Q: What does r²SCAN give for ZnCd3O4 (space group P-43m)?
A: The mixing energy relative to ZnO and CdO in the F$\bar{4}$3m structure is 13.28 meV/atom.